Formula	System	Functional	Remark	Result
methylated silica glass (SiCOH) with equal numbers of methyl groups and Si atoms (simulation cell Si22C22O33H66)	reaction Si-O + HF → Si-F + H-O of one molecule with one Si-O bond, at one 1.63 Å bond picked as typical, with the attacked Si bonded to 3 O and 1 C, and the leaving O to 2 Si at an angle of 148° to the bond, before the molecule comes	r²SCAN+rVV10	the glass is a bond-switching model	Bader charge of the attacked Si 3.15 e; Bader charge of the leaving O -1.65 e
Si-rich hydrogenated amorphous silicon nitride (a-SiN:H, 13 at.% H, Si52N56H16 supercell)	reaction Si-N + H2 → Si-H + H-N of one molecule with one Si-N bond, at one 1.85 Å bond picked for a low transition state, with the attacked Si bonded to 4 N, and the leaving N to 3 Si at angles of 110° and 131° to the bond, in the product	r²SCAN+rVV10	the glass is a bond-switching model	Bader charge of the attacked Si 3.01 e; Bader charge of the leaving N -2.00 e; Bader charge of the molecule's attacking H -0.70 e; Bader charge of the transferred H 0.45 e
Si30C10O55H30 model of organosilicate glass (SiCOH) with a methyl-to-silicon ratio of 1:3	reaction Si-CH3 + NH3 → Si-NH2 + CH4 of one molecule with one Si-CH3 bond, at one 1.83 Å bond picked for a low product, with the attacked Si bonded to 3 O and 1 C, and the leaving C to 3 H and 1 Si at angles of 109°, 112° and 113° to the bond, with the molecule beside it, before it reacts	r²SCAN+rVV10	the glass is a bond-switching model	Bader charge of the attacked Si 3.15 e; Bader charge of the leaving C -0.69 e; Bader charge of the molecule's N -1.32 e; Bader charge of the transferred H 0.46 e
amorphous Si42C10O64 cell representing H-free SiOC with 9 at.% C	reaction Si-O + H2 → Si-H + H-O of one molecule with one Si-O bond, at one 1.67 Å bond picked for a low transition state, with the attacked Si bonded to 4 O, and the leaving O to 2 Si at an angle of 158° to the bond, before the molecule comes	r²SCAN+rVV10	the glass is a bond-switching model	Bader charge of the attacked Si 3.26 e; Bader charge of the leaving O -1.63 e
organosilica glass (SiCOH) with Si:CH3 = 3:2 (model composition Si27C18O45H54)	reaction Si-O + H2 → Si-H + H-O of one molecule with one Si-O bond, at one 1.64 Å bond picked for a low transition state, with the attacked Si bonded to 3 O and 1 C, and the leaving O to 2 Si at an angle of 127° to the bond, with the molecule beside it, before it reacts	r²SCAN+rVV10	the glass is a bond-switching model	Bader charge of the attacked Si 3.14 e; Bader charge of the leaving O -1.64 e; Bader charge of the molecule's attacking H -0.01 e; Bader charge of the transferred H 0.01 e
organosilicate glass (SiCOH) with CH2 as a quarter of its bridges (modelled as Si32C16O48H32)	reaction Si-C + H2O → Si-OH + H-C of one molecule with one Si-C bond, at one 1.84 Å bond picked for a low transition state, with the attacked Si bonded to 2 O and 2 C, and the leaving C to 2 H and 2 Si at angles of 105°, 113° and 122° to the bond, in the product	r²SCAN+rVV10	the glass is a bond-switching model	Bader charge of the attacked Si 3.14 e; Bader charge of the leaving C -0.76 e; Bader charge of the molecule's O -1.50 e; Bader charge of the transferred H 0.05 e
hydrogenated amorphous silicon carbide (SiC:H) with 42% H (modelled as Si40C44H60)	reaction Si-Si + HCl → Si-Cl + H-Si of one molecule with one Si-Si bond, at one 2.39 Å bond picked as typical, with the attacked Si bonded to 2 C and 2 Si, and the leaving Si to 1 H, 2 C and 1 Si at angles of 98°, 116° and 116° to the bond, before the molecule comes	r²SCAN+rVV10	the glass is a bond-switching model	Bader charge of the attacked Si 1.65 e; Bader charge of the leaving Si 2.00 e
SiO2 glass	reaction Si-O + CH3OH → Si-OCH3 + H-O of one molecule with one Si-O bond, at one 1.63 Å bond picked as typical, with the attacked Si bonded to 4 O, and the leaving O to 2 Si at an angle of 126° to the bond, at the transition state	r²SCAN+rVV10	a learned potential made the glass; the highest of 2 saddles	Bader charge of the attacked Si 3.26 e; Bader charge of the leaving O -1.55 e; Bader charge of the molecule's O -1.34 e; Bader charge of the transferred H 0.67 e
amorphous SiCN:H dielectric whose H atomic fraction is 21% (represented by Si46N32C26H28)	reaction Si-N + HF → Si-F + H-N of one molecule with one Si-N bond, at one 1.79 Å bond picked as typical, with the attacked Si bonded to 3 N and 1 C, and the leaving N to 3 Si at angles of 116° and 120° to the bond, with the molecule beside it, before it reacts	r²SCAN+rVV10	the glass is a bond-switching model	Bader charge of the attacked Si 3.01 e; Bader charge of the leaving N -2.29 e; Bader charge of the molecule's F -0.81 e; Bader charge of the transferred H 0.70 e
FSG (SiOF) with 7 at.% F (modeled as Si36F8O68)	reaction Si-O + HCl → Si-Cl + H-O of one molecule with one Si-O bond, at one 1.62 Å bond picked for a low transition state, with the attacked Si bonded to 4 O, and the leaving O to 2 Si at an angle of 131° to the bond, in the product	r²SCAN+rVV10	the glass is a bond-switching model	Bader charge of the attacked Si 3.20 e; Bader charge of the leaving O -1.49 e; Bader charge of the molecule's Cl -0.75 e; Bader charge of the transferred H 0.68 e
Si2N2O glass	reaction Si-O + H2O → Si-OH + H-O of one molecule with one Si-O bond, at one 1.64 Å bond picked as typical, with the attacked Si bonded to 1 O and 3 N, and the leaving O to 2 Si at an angle of 114° to the bond, before the molecule comes	r²SCAN+rVV10	a learned potential made the glass	Bader charge of the attacked Si 3.15 e; Bader charge of the leaving O -1.63 e
ZrSiO4 glass	reaction Si-O + H2O → Si-OH + H-O of one molecule with one Si-O bond, at one 1.67 Å bond picked for a low transition state, with the attacked Si bonded to 4 O, and the leaving O to 1 Si and 2 Zr at angles of 98° and 105° to the bond, with the molecule beside it, before it reacts	r²SCAN+rVV10	a learned potential made the glass; other bonds change too	Bader charge of the attacked Si 3.22 e; Bader charge of the leaving O -1.48 e; Bader charge of the molecule's O -1.35 e; Bader charge of the transferred H 0.67 e